Calculated properties

formula; space group; system; theory; remark; result
InCuNiCo; Pmmm, no. 47; -; PET-OMat-S (machine-learned potential); -; volume 13.3 Å³/atom
ZnCu₂Mg₃; Cmmm, no. 65; on the lattice of Mg3Au2Zn; AM05; -; density of states within about 0.2 eV of the Fermi level 0.311 states/eV per atom
SnSi₃; P-4m2, no. 115; at 2 GPa; HSE12; -; volume 22.6 Å³/atom
Hg₂Cd₃MgS₆; P3m1, no. 156; -0.8% uniaxial strain along [11-20]; r2SCAN meta-GGA; without LO-TO splitting; top optical phonon 366 cm-1
Ag2Cu3Al2; C2/m; -3% uniaxial strain along [001]; HSE12; -; theoretical band gap 0.00 eV
ZrTeH₂; R-3m, no. 166; -; r2SCAN+rVV10; -; energy of formation -0.71 eV/atom
Nb₃C₂; C2/m, no. 12; -; PET-MAD-S 1.6 (machine-learned potential); -; lowest optical phonon at the zone centre (negative if imaginary) 153.4 cm⁻¹
AlY₂Mg; Fm-3m, no. 225; -; r2SCAN meta-GGA; -; "lattice constant a 7.364 Å; density 3.811 g/cm³; mean distance to the nearest neighbour 3.189 Å"
CoFeLaP₂; I-4m2, no. 119; -; HSE06 hybrid DFT; without LO-TO splitting; top optical phonon 420 cm-1
ScSbNi₂O₆; R3, no. 146; -0.5% biaxial strain in the (11-20) plane; r2SCAN+rVV10; not the ground state; net moment 0.40 μB/atom
In₃CuP₂S₂; P-4m2, no. 115; -; HSE06 hybrid DFT; -; mean electron mass 0.11 m_e
AlNi₂Si₂; P-3m1, no. 164; -; PBEsol+DMFT; -; "largest lasting moment of a d shell in the paramagnet 0.000 μB; largest instantaneous moment of a d shell 0.940 μB; mass enhancement of the quasiparticles 1.062"
Pd₃NiNb₄Ta₄; I4mm, no. 107; -; DFT (PBEsol); -; energy of formation -0.23 eV/atom
PdFe₃N; Pm-3m, no. 221; -; PET-OMat-S (machine-learned potential); -; volume 11.6 Å³/atom
Ba2CaCl6; P-62m; -; HSE06 hybrid DFT; without LO-TO splitting; top optical phonon 231 cm-1
antimony selenide bromide; P3m1, no. 156; -; rev-vdW-DF2; -; theoretical smallest direct gap 0.852 eV
ZrV4Hf; F-43m; -; RPA@r2SCAN; -; energy of formation 0.04 eV/atom
HgSr₂O₂Cl₂; C2/m, no. 12; -; DFT (PBEsol); -; energy of formation -2.13 eV/atom
PtSnS₂Te₂; P3m1, no. 156; -; r2SCAN+rVV10; doubtful: it relaxed to a cell whose proportions differ from the given one's by over 8%; volume 25.4 Å³/atom
CuAgCa₂P₂; P-6m2, no. 187; -; PET-MAD-S 1.6 (machine-learned potential); without LO-TO splitting; top optical phonon 308 cm-1
Cr₂Sr₃O₆; I4/mmm, no. 139; -; rigid-ion Morse (force field); -; "shear modulus (Hill average) 44.18 GPa; Young's modulus (Hill average) 116.9 GPa; elastic constant C11 166.3 GPa; elastic constant C12 138.2 GPa; elastic constant C13 54.86 GPa; elastic constant C33 174.5 GPa"
Hf3Ru2Cu; P4/mmm; -; DFT (PBEsol); doubtful; "resistivity from phonons at 300 K (in the basal plane) 20.59 μΩ cm; electron-phonon coupling constant λ 0.444"
InGa₂Rh; I-4m2, no. 119; -; SCAN; -; "density of states within about 0.2 eV of the Fermi level 0.597 states/eV per atom; mean Fermi velocity 4.734 10⁵ m/s"
RuYRbH₆; F-43m, no. 216; -; r2SCAN meta-GGA; -; energy of formation -0.40 eV/atom
PdRuTi₄; P4/mmm, no. 123; -; DFT (PBEsol); -; phonon-limited resistivity at 300 K 19.0 μΩ cm
Be₅MgS₂Te₄; P3m1, no. 156; -3% uniaxial strain along [0001]; r2SCAN+SOC; -; volume 21.0 Å³/atom
PtZnScMg; P4mm, no. 99; -; HSE06 hybrid DFT; doubtful: it includes the strain energy of another functional's geometry; energy of formation -0.74 eV/atom
HfLaNO₂; I2₁2₁2₁, no. 24; -; SevenNet-0 (machine-learned potential); -; volume 14.0 Å³/atom
CuMoCo; P4/nmm, no. 129; on the lattice of TiMoCu; HSE06 hybrid DFT; -; lowest optical phonon at the zone centre (negative if imaginary) -160.7 cm⁻¹
TiPtAg; P4/nmm; -; SG4; -; density of states within about 0.2 eV of the Fermi level 0.435 states/eV per atom
AlZn₂Ta; P4/mmm, no. 123; -; r2SCAN+SOC; -; volume 14.9 Å³/atom
GaAlAsBi; P3m1, no. 156; -; DFT-LDA; -; volume 26.7 Å³/atom